At the r2SCAN level, CuV₂Te₄ [#6] shows a mean-field estimate of the ordering temperature of 714 K, a θCW of 712 K and a total magnon bandwidth W_mag of 343 meV.
According to r2SCAN, ScMgIrPt [#99] has a nearest-neighbour bond length d(Mg–Ir) of 2.73 Å, a nearest-neighbour bond length d(Mg–Pt) of 2.74 Å and a nearest-neighbour bond length d(Sc–Ir) of 2.74 Å.
According to r2SCAN, Nb₂FeSi₂ [#71] has a bulk modulus of 200 GPa.
According to r2SCAN, Ho₇Rh₃ [#186] has an interband ε2 at 3 eV of 15 and an interband ε2 at 5 eV of 5.1.
According to r2SCAN, BaAuGa₂Sn [#107] has a 4p-projected electron count per Ga site in the occupied bands of 2.2, a barycentre of the filled part of the Ga 4p band referenced to the Fermi energy of -3.13 eV, a 5s-projected electron count per Sn site in the occupied bands of 1.4, a barycentre of the filled part of the Sn 5s band referenced to the Fermi energy of -7.27 eV, a 5p-projected electron count per Sn site in the occupied bands of 3.0 and a barycentre of the filled part of the Sn 5p band referenced to the Fermi energy of -2.71 eV.
According to r2SCAN+rVV10, PbInSe₂Br [#11] has a bromine electric field gradient (Vzz) of 28.4 ×10²¹ V/m², a Br quadrupolar asymmetry parameter ηQ of 0.23, a Br quadrupolar coupling constant CQ (absolute value) of 212 MHz and a frequency of the uppermost Br NQR line of 107 MHz.
At the r2SCAN level, RbOs2O6 [Fd-3m] shows a ⟨V_Bader⟩(Rb) of 28.4 Å3, a ⟨V_Bader⟩(Os) of 10.2 Å3 and a ⟨V_Bader⟩(O) of 13.4 Å3.
According to r2SCAN, AgVS2 [C2/m] has a formation energy per atom of -0.81 eV atom⁻¹.
According to HSE06, HgAsP [#1] has a calculated smallest direct band-gap energy Eg,dir of 0.64 eV, a calculated band gap in the presence of spin-orbit coupling of 0.39 eV and a calculated smallest same-k valence-to-conduction gap with SOC of 0.53 eV.
At the r2SCAN shifted to the HSE06 gap level, Cu₆PS₅Br [#161] shows an ordinary refractive index at 589 nm of 2.87 and a c-axis refractive index at 589 nm of 2.89.
According to r2SCAN, Cu₆Zn₂Al [#12] has a V/N of 12.2 Å³ per atom.
According to r2SCAN, Hf₃InC [#63] has an indium electric field gradient (Vzz) of 16.8 ×10²¹ V/m², an In quadrupolar asymmetry parameter ηQ of 0.58, an In quadrupolar coupling constant CQ (absolute value) of 313 MHz, a frequency of the uppermost In NQR line of 50.8 MHz, a carbon electric field gradient (Vzz) of 0.39 ×10²¹ V/m² and a C quadrupolar asymmetry parameter ηQ of 0.31.